DFT results

At the DFT (PBEsol) level, Au substituting for Ni (site 1 of 2) in Ni3Fe in I4/mmm (1 in 24) shows a substitution energy E_sub of 0.6 eV.
At the GLLB-SC level, a 2D sheet of PbSe in Cmcm (4 ML) (remark: doubtful) shows a direction-averaged hole mass mh (harmonic mean) of 0.178 m_0.
At the LAK level, Nb6AlIn in Pm-3 shows an average DOS within approximately ±0.4 eV of the Fermi level of 1.216 states/eV per atom.
According to rev-vdW-DF2, a neutral Cd-on-Pb antisite defect (CdPb) in PbCdBr4 in P2/m (24-atom supercell, referenced to the pure elements) has an E_f of 0.2 eV.
According to DFT (PBEsol), Ga at the Ge position (GaGe) (next to 3 C and 1 Ge) in Ge2SiC in Cm (6.25% Ga doping) has a lattice constant a of 12.22 Å, a b of 3.481 Å, a lattice parameter c of 6.064 Å, an average distance from the impurity site to the 4 nearest atoms of 2.252 Å and a volume change per atom of -0.593 %.
According to DFT (PBE), Ta2AsP in Amm2 (remark: doubtful: it includes the strain energy of another functional's geometry) has a mixing enthalpy with respect to P63/mmc TaAs and P63/mmc TaP of 6.787 meV/atom.
According to DFT (PBEsol), a ferroelectric orthorhombic ZrO2(100) slab (13.1 Å thick film) (remark: doubtful: the cells may differ in a second way, such as a distortion that only some of them made, so their differences needn't come from the stated change) has a surface formation energy of 1.5 J/m2. As measured, ZrO2 (amorphous) has a mean surface energy of 0.7 J/m² (surface enthalpy, derived from experimental data).
According to MACE-MPA-0 (machine-learned potential), Zn substituting for Hg in HgSe in P3221 (1 in 12) has a substitution energy E_sub of -0.7 eV.
At the DFT (PBEsol) level, Rb2Au2I5Cl in Cm shows a V/N of 37 A^3/atom.
According to PET-OMAD-S (machine-learned potential), TiNb4AlC2 in P-6m2 has a ΔHf of -0.5 eV/atom.
At the DFT (PBE) level, face-centered cubic Pd (remark: doubtful) shows an average DOS within approximately ±0.4 eV of the Fermi level of 1.677 states/eV per atom.
According to DFT (PBE), a Ru3RhCo2Al6(100) slab in P2/m (12.4 Å thick film) has an average DOS within approximately ±0.2 eV of the Fermi level of 0.708 states/eV per atom.
According to r2SCAN meta-GGA, Ta2W2CN3 in Imm2 has a ΔHf of -0.7 eV/atom.
According to DFT (PBE), LaLuO3 in Pnma has a V/N of 15 A^3/atom.
According to r2SCAN meta-GGA, Pb at the Sc position (PbSc) in ScCuSTe in Pmm2 (substitution level 1/8) has a lattice constant a of 4.056 Å, a b of 4.909 Å, a lattice parameter c of 4.535 Å, an average distance from the impurity site to the 2 nearest atoms of 2.689 Å and a volume change per atom of 3.873 %.
According to HSE03, an Ag2Se(100) slab in P2_12_12_1 (9.0 Å thick film) has a calculated Eg^dir of 1.897 eV. Experimentally, bulk Ag2Se (P212121) has a band gap of 0.07 eV (approximate).